DFT results

Calculations on Zr8Sn [I4/mmm, no. 139] with r2SCAN yield an elastic shear modulus of 40 GPa and a Young modulus of 106 GPa. Calculations on Sr2SnSe3 [C2/c, no. 15] with r2SCAN yield an elastic shear modulus of 28 GPa and a Young modulus of 69 GPa.